First-principles data

PET-OMAD-S (machine-learned potential) predicts that a sheet of SnO (+2% uniaxial strain along a shortest lattice vector) has a strain energy of -0.019 meV/atom and a σ2D (uniaxial, tensile positive) of 0.012 N/m.

DFT-HSE06 predicts that YAl5N6 (P3m1) has a theoretical direct band gap of 3.760 eV.

MACE-MPA-0+D3(BJ) (machine-learned potential) predicts that Ga2TeSe (R3m) has a K0 of 32 GPa.

DFT-PBEsol predicts that In2 O3 (P4̄m2) has a ΔE (vs. Ia3̄ phase) of 355.7 meV/atom.

DFT-PBEsol predicts that Cl6 Cs2 In1 Li1 (Fm3̄m) has a theoretical direct band gap of 2.868 eV.

DFT-PBE gives ScMn5Sn2C2 (I4/mmm) (-0.75% biaxial strain in the (110) plane) a spin polarization around the Fermi energy of -33.28 %, a maximum local spin moment of 2.774 Bohr magnetons, a strain energy of 0.540 meV/atom and a direction-averaged in-plane stress σip (positive for tension) of -1.031 GPa.

TPSS predicts that Hf1 O5 W1 (Pmm2) (biaxial ε∥ = +2%, (001) plane) has a theoretical direct band gap of 0.443 eV.

PET-OMat-S (machine-learned potential) predicts that Ca1 Cu1 O12 V4 (P1̄) (biaxial ε∥ = -1.5%, (001) plane) has a cell volume per atom of 13.8 Å3/atom.